DFT results

PET-OMat-S (machine-learned potential) predicts that Li4BaN2 (I4_1/amd, no. 141) has a formation energy of -0.4 eV per atom. r2SCAN meta-GGA predicts that ordered Sn0.5Si0.5O2 (Pmmm, no. 47) has a formation energy of -2.1 eV per atom. SCAN gives TaNbN2 (Pmm2) (remark: doubtful: it includes the strain energy of another functional's geometry) a formation energy of -1.3 eV per atom. MACE-MPA-0 (machine-learned potential) predicts that M-type LuTaO4 (C2/c) has a formation energy of -3.5 eV per atom.